Computed values

| Crystal | Space group | Method | ΔE_f [eV per atom] |
|---|---|---|---|
| LiFeP₃O₉ | P2₁2₁2₁ | r2SCAN+U | -2.39 |